Pt8Ga (I4/mmm), Ni substituting for Pt (next to 2 Ga and 10 Pt), 1 in 24 by PBEsol => electronic density of states near the Fermi level (within about 0.4 eV) 0.986 states/eV per atom, degree of spin polarisation around E<sub>F</sub> -5.20 %, highest spin magnetic moment among all atomic sites 0.577 μB
monoclinic Sn<sub>5</sub>S<sub>6</sub>(110) slab (C2/m, #12), film thickness 11.8 Å by r²SCAN (remark: doubtful: the cells may differ in a second way, such as a distortion that only some of them made, so their differences needn't come from the stated change) => surface energy 0.06 J/m²
Fr6H2Br3F (Cm) by HSE06 => average distance between F and its 6 nearest neighbours 3.283 Å, average distance between Br and its 6 nearest neighbours 3.672 Å
rhombohedral LuGaO<sub>3</sub> (R-3c, #167) by HSE06 => calculated energy gap 5.60 eV
cubic MgInBi(110) slab (F-43m, #216), film thickness 5.0 Å by HSE06 (remark: doubtful: it includes the strain energy of another functional's geometry) => surface energy 0.45 J/m²
rhombohedral NaMnCl<sub>3</sub>(10-11) slab (R-3, #148), film thickness 5.4 Å by HSE06 => ionization potential (IP) 6.84 eV
monoclinic Ge<sub>3</sub>Se<sub>4</sub>(010) slab (C2/m, #12), film thickness 7.4 Å by PBEsol => calculated energy gap 0.25 eV
cubic NaBa<sub>4</sub>B<sub>3</sub>N<sub>6</sub> (Im-3m, #229), neutral interstitial nitrogen, 28-atom cell, chemical potentials of the pure elements by SevenNet-l3i5 (machine-learned potential) => formation energy 1.85 eV
monoclinic HfSn<sub>2</sub>S<sub>6</sub> (C2/m, #12), sheet, 1L by r2SCAN+D3(BJ) => cleaving energy 0.29 J/m²
orthorhombic ZrNb<sub>2</sub>C<sub>3</sub>(010) slab (Immm, #71), film thickness 9.0 Å by r²SCAN => calculated energy gap 0.00 eV
trigonal Zr<sub>3</sub>Co<sub>2</sub>In<sub>3</sub> (P31m, #157), neutral interstitial indium, 24-atom cell, chemical potentials of the pure elements by r²SCAN => formation energy 2.75 eV
hexagonal Ru<sub>4</sub>Rh<sub>3</sub>Ni (P-6m2, #187) by LDA (VWN) => electronic density of states near the Fermi level (within about 0.4 eV) 1.170 states/eV per atom
pyrochlore Ca<sub>2</sub>Nb<sub>2</sub>O<sub>7</sub>, tellurium substituting for calcium, site fraction 1/8 by HSE06 => unit-cell parameter a 10.45 Å, doped-site bond distance d<sub>avg</sub>, averaged over the 2 nearest neighbours 2.151 Å, volume change per atom 1.039 %
monoclinic Sr<sub>6</sub>SSe<sub>3</sub>Te<sub>2</sub> (C2/m, #12) by SevenNet-0 (machine-learned potential) => ΔH<sub>f</sub> -1.96 eV per atom
hexagonal RuIr<sub>3</sub>(10-10) slab (P6<sub>3</sub>/mmc, #194), film thickness 9.4 Å by r²SCAN => average nearest-neighbor distance 2.635 Å, geometric slab thickness excluding atomic radii 7.546 Å, shortest nearest-neighbor distance 2.610 Å
monoclinic ScNbO<sub>4</sub>(010) slab (C2/c, #15), film thickness 10.5 Å by HSE06 (remark: doubtful: the cells may differ in a second way, such as a distortion that only some of them made, so their differences needn't come from the stated change) => electron affinity (EA) 2.56 eV
HfSi4Ge2C7 (Cm) by GFN1-xTB (tight binding) (remark: doubtful: it includes the strain energy of another functional's geometry) => mixing energy relative to HfSi<sub>6</sub>C<sub>7</sub> and HfGe<sub>6</sub>C<sub>7</sub> in the Imm2 structure -120.5 meV/atom
tetragonal WRu<sub>2</sub>Si(110) slab (P4/mmm, #123), film thickness 4.0 Å by HSEsol+SOC => calculated energy gap 0.00 eV
tetragonal Co<sub>3</sub>Ga<sub>2</sub>Al(110) slab (P4/mmm, #123), film thickness 4.0 Å by HSE06 => work function 4.28 eV
hexagonal Ca<sub>5</sub>Sb<sub>3</sub> (P6<sub>3</sub>/mcm, #193), lead substituting for antimony, site fraction 1/12 by HSE12s => electronic density of states near the Fermi level (within about 0.4 eV) 0.220 states/eV per atom
Au<sub>4</sub>Cu<sub>2</sub>Zn<sub>3</sub>, (001) film, thickness ≈ 12 Å, indices referred to the ordered cell, Pd substituted for the outermost Au by PBEsol => work function 4.68 eV
monoclinic TlNi<sub>3</sub>O<sub>6</sub>(100) slab (C2/m, #12), film thickness 9.4 Å by GAM => calculated energy gap 0.00 eV
trigonal Sc<sub>2</sub>Se (P-3m1, #164), neutral oxygen in an interstitial position, 27-atom cell, chemical potentials of the pure elements by PBEsol => formation energy -5.73 eV
rhombohedral KTiS<sub>2</sub> (R3m, #160), neutral sulfur vacancy (site 2 of 2), calculated in a cell of 28 atoms by vdW-DF3-opt1 => electronic density of states near the Fermi level (within about 0.4 eV) 0.648 states/eV per atom